First-principles data

## In2Al2N3P (space group P3m1)
WC results
density of states within about 0.2 eV of the Fermi level: 0.164 states/eV per atom

## Mg$_4$RhAg (space group P4/mmm, tetragonal), at 3 GPa
HISS+SOC results
density of states within about 0.2 eV of the Fermi level: 0.214 states/eV per atom